* homogeneous gas-phase silylation step BBr3 + SiH2Cl2 → BBr2SiHCl2 + HBr: ωB97X-D3(BJ) r(B–Si) for the bond formed in the first product 2.00 Å, B–Si Mayer bond order in the first product (new bond) 0.89, Hirshfeld partial charge on the B atom of the first product 0.02 e, r(H–Br) for the bond formed in the second product 1.42 Å, MBO(H–Br) for the new bond in the second product 0.99